TaTiV₃Cu (R3m, No. 160) by LDA (remark: doubtful: it includes the strain energy of another functional's geometry) => mixing enthalpy with respect to R3̄m Ti₂V₃Cu and R3̄m Ta₂V₃Cu 3.600 meV/atom